| compound | system | functional | result |
|---|---|---|---|
| aqueous [YF6]³⁻ | octahedral, singlet | ωB97M-V/SMD//B3LYP-D4 with no outer waters | Wiberg bond order from Y to F 0.47 |
| [YF(H2O)7]²⁺ dissolved in water | trigonal dodecahedral, S = 0 | ωB97M-V/SMD//B3LYP-D4 with no outer waters | Wiberg bond order from Y to F 0.60; lowest Wiberg bond order from Y to water 0.27; highest Wiberg bond order from Y to water 0.31 |